## LiScSe2 (I4_1/amd)
r²SCAN, of the electrons alone, at long wavelengths results
birefringence magnitude: 0.077
index of refraction: 2.798

## IN2Th2 (I4/mmm)
r²SCAN results
ρ: 9.11 g/cc
formation energy ΔE_cp relative to the most competing phases: 86 meV per atom
E_coh per atom: 6.37 eV/atom
DOS at the Fermi level: 0.08 per eV per atom

## OPtRb2 (P4/mmm)
HSE06 results
cell volume per atom: 32.1 Å3/atom

## BiBr3 (C2/m)
r²SCAN+rVV10 results
static ε_r: 11.6

## ClCsI4Sn2 (I4/mcm)
r²SCAN results
net magnetization: 0.00 μB/atom

## ScCl (R-3m)
r²SCAN+rVV10 results
remark: the magnetic order is undecided
maximum on-site magnetic moment: 0.39 μB
saturation magnetization: 0.22 T
abs(P(E_F)): 76 %
energy of the lowest non-ferromagnetic order relative to the ferromagnetic state: 0.0 meV per magnetic atom

## CPV2 MAX phase
r²SCAN results
net magnetization: 0.00 μB/atom

## Ge3Y4 (I-43d)
r²SCAN results
root-mean-square Fermi speed ⟨v_F²⟩^(1/2): 3.02 10⁵ m/s

## Sr3SnCl8 (I4/mmm)
r²SCAN+rVV10 results
calculated Kane energy parameter of the lowest vertical band-to-band transition: 2.24 eV

## GaInO3 (R-3)
a calculation of effective masses (r²SCAN on HSE06's structure, without spin-orbit coupling) results
smallest principal effective mass of holes: 2.10 mₑ
largest principal effective mass of holes: 3.07 mₑ
splitting between the top two valence bands at the VBM: 0.21 eV
smallest splitting between the lowest and next conduction bands near the conduction band minimum: 3.90 eV
closest approach in energy of the top valence band to the next lower band around the VBM: 0.03 eV
energy separation between the CBM and the opposite-spin conduction band edge: 0.00 eV

## Al2Au2Sr (I4/mmm)
r²SCAN results
hyperbolic bandwidth: 0.00 eV
chroma: 3
perceptual lightness L*: 84
a* (+ red, − green): -3
b*: 0.00
lowest of the three principal plasma energies: 4.61 eV

## MgCd2P2 (P-3m1)
r²SCAN+rVV10 results
remark: without LO-TO splitting
highest Γ-point phonon frequency: 254 cm-1